1. Co4HfZrSi4 (space group C2/m, no. 12): PET-OMat-S (machine-learned potential) lowest zone-center optical phonon frequency (negative if imaginary) 97.37 cm-1
2. ScBN2 (space group P4/mmm, no. 123): PET-OMAD-S (machine-learned potential) lowest zone-center optical phonon frequency (negative if imaginary) -720.4 cm-1
3. AgSn2As2 (space group R-3m, no. 166): LDA lowest zone-center optical phonon frequency (negative if imaginary) 60.76 cm-1
4. HgPb3STe3 (space group Pmm2, no. 25): PBEsol lowest zone-center optical phonon frequency (negative if imaginary) 22.57 cm-1